HSE06 on r2SCAN+rVV10 geometries gives 8-layer 3R-MoSe2 (AbA BcB CaC AbA BcB CaC AbA BcB) (site order: bottom to top, uppercase = anion) (remark: not checked against measurements) a valence band maximum relative to the vacuum above (at Γ) of -5.502 eV, a share of the valence band maximum on layer 1 from the bottom of 0.00 %, a share of the valence band maximum on layer 2 from the bottom of 0.00 %, a share of the valence band maximum on layer 3 from the bottom of 0.00 %, a share of the valence band maximum on layer 4 from the bottom of 1 % and a share of the valence band maximum on layer 5 from the bottom of 9 %. PBEsol + Boltzmann transport gives body-centered cubic W(110) with one adsorbed Ta atom in each surface cell (A = 114 Å² per surface cell) (remark: the same calculation in r2SCAN missed its lab check) a diffuseness 1 - p of electron scattering (share of drift momentum lost, 0 if specular) of 0.389, an added resistivity times thickness per surface of a thick film (averaged over current directions) of 5.22 μΩ cm nm, an added resistivity times thickness per surface of a thick film (current along [001]) of 6.39 μΩ cm nm, an added resistivity times thickness per surface of a thick film (current along [1-10]) of 4.05 μΩ cm nm, a diffuse-scattering cross-section per defect of 37.4 Å² and a rise in resistivity times thickness over the clean surface's, scaled to one defect per nm² of 5.02 μΩ cm nm. DFT-r2SCAN predicts that Ge (Fd-3m) doped with 1.56 at.% substitutional Ga (6.8×10²⁰ cm⁻³) (periodic array of neutral dopants, at the undoped r2SCAN lattice, conduction band edge taken at L) (remark: not checked against measurements) has a change from spin-orbit coupling in the Fermi level's depth in the band (undoped host with as many holes in rigid bands) of 0.091 eV. RPBE predicts that the asymmetric 45° grain boundary (11 -2 -9 -8)/(-3 10 -7 -12) in hcp Ru (remark: not checked against measurements) has a grain boundary energy of 2.01 J/m².